First-principles data

- Ba6CaMg, (100) film, about 10 Å thick ({110} on the underlying tetragonal axes), with Eu for the outermost Ca: r2SCAN (remark: doubtful: the cell isn't fully relaxed) net moment 0.7 μB per atom